Calculated properties

* TiSiC₂ (P3m1, #156), under 12 GPa: WC computed smallest direct gap 0.986 eV